DFT results

crystal	system	theory	mean bond length of Pb (inside a domain) [Å]	mean bond length of Ca (inside a domain) [Å]	mean bond length of Ti (inside a domain) [Å]	mean bond length of Pb (at the wall) [Å]	mean bond length of Ca (at the wall) [Å]	mean bond length of Ti (at the wall) [Å]
(100)-oriented 180° domain wall in tetragonal Pb$_{0.667}$Ca$_{0.333}$TiO$_{3}$	one random arrangement of 180 sites	r2SCAN+rVV10	2.734	2.563	1.953	2.822	2.726	1.962